DFT results

When a (112̄0) slab of MgSSe₄Zn₄ (R3m, #160) (8.1 Å slab) is calculated with GGA-PBE, the IP is 5.87 eV.